monoclinic Ru$_{2}$As$_{3}$P (space group Pm), hole carriers by r2SCAN + SOC (remark: The undoped crystal's own electrons and holes change the coefficient by 10 μV/K or more up to 10¹⁸ per cm³ at 600 K and up to 10²⁰ at 900 K, and the second set's often at heavier doping and lower temperature too. Those values hang on the gap, and on giving electrons and holes the same relaxation time. r2SCAN usually makes a gap too narrow. HSE06 gives these bands a gap of 0.84 eV) => thermopower at 600 K for a doping level of 1e+18 cm⁻³ 350 uV/K, thermopower at 600 K for a doping level of 1e+19 cm⁻³ 417 uV/K, thermopower at 600 K for a doping level of 1e+20 cm⁻³ 252 uV/K, thermopower at 600 K for a doping level of 1e+21 cm⁻³ 135 uV/K
rhombohedral Be$_{2}$BO$_{3}$F (space group R-3c), n-type carriers by HSE06 + SOC => thermopower at 600 K for a doping level of 1e+18 cm⁻³ -522 uV/K, thermopower at 600 K for a doping level of 1e+19 cm⁻³ -325 uV/K, thermopower at 600 K for a doping level of 1e+20 cm⁻³ -145 uV/K